At the PET-OMAD-S (machine-learned potential) level, ordered Ta₀.₅Nb₀.₅C (space group P4/mmm, no. 123) shows a transverse elastic wave velocity in the polycrystal of 3.554 km/s and an elastic Debye temperature θ_D of 531.0 K.

According to HSE06, ScNiBi (space group F4̄3m, no. 216) (at the lattice parameters of YNiBi) has a calculated minimum direct band gap of 0.942 eV and a largest atomic spin magnetic moment of 0.000 μB.

At the PET-MAD-S 1.6+D3(BJ) (machine-learned potential) level, ordered AlSb₀.₇₅P₀.₂₅ (space group P4̄3m, no. 215) shows a volume per atom of 26.6 Å^3/atom.

According to LDA, HfZr2N3 (space group I4/mmm) has a volume per atom of 11.4 Å^3/atom.